With r2SCAN+rVV10, we obtain for Bi2Pd4Ba3Sb2 in P-3m1 an interband ε2 at 3 eV of 5.2 and an interband ε2 at 5 eV of 7.0.
With DFT-r2SCAN, we obtain for CuPd6Mg2 in P42/mnm a cell volume per atom of 14.8 Å³ per atom.
Calculations on SbF3 (antimony trifluoride) in Imm2 with r2SCAN+rVV10 shifted to the HSE06 gap yield a threshold energy for direct absorption of 1 per micrometer of 6.74 eV, a calculated offset of the absorption onset above the band gap of 0.11 eV, a threshold energy for direct absorption of 10 per micrometer of 6.94 eV, a direct optical absorption coefficient α at λ = 589 nm of 0.00 per μm and an ideal solar cell efficiency for a 0.5 μm thick absorber with direct absorption only of 0.0 %.
Calculations on Sr2Rh in Fm-3m with DFT-r2SCAN yield a mean Bader effective charge QB of Sr of 1.15 e and a mean Bader effective charge QB of Rh of -2.30 e.
Calculations on Ag2CuAlO4 in P2/m with r2SCAN+U yield a net spin moment of 0.00 μB per atom.
Calculations on InNiSr3O6 in C2/c with r2SCAN+U yield an effective valence band density of states (300 K) of 2.2e+20 per cm³, a valence-band separation Ev1 − Ev2 within the VBM spin channel of 0.00 eV and an E_VBM − E_VBM(opposite spin) of 0.73 eV.
With DFT-r2SCAN, we obtain for K3ReO2(CN)4 in P-1 a mean Bader basin volume V_Bader of K of 21.2 Å3, a mean Bader basin volume V_Bader of Re of 11.6 Å3, a mean Bader basin volume V_Bader of C of 12.3 Å3, a mean Bader basin volume V_Bader of O of 17.6 Å3 and a mean Bader basin volume V_Bader of N of 24.5 Å3.
Calculations on Cu3Pd2Ca in P6/mmm with DFT-r2SCAN yield a principal component of the electric field gradient at the calcium site of 4.00 ×10²¹ V/m², a quadrupole asymmetry parameter for calcium of 0.00, a Ca quadrupolar coupling constant CQ (absolute value) of 3.95 MHz, a highest zero-field quadrupole resonance frequency of the Ca nuclei of 0.846 MHz, a principal component of the electric field gradient at the palladium site of -4.54 ×10²¹ V/m² and a quadrupole asymmetry parameter for palladium of 0.00.